1. Ni₂Mn₃O₈ (space group C2/m): r2SCAN+U volume per atom 10.0 Å³ per atom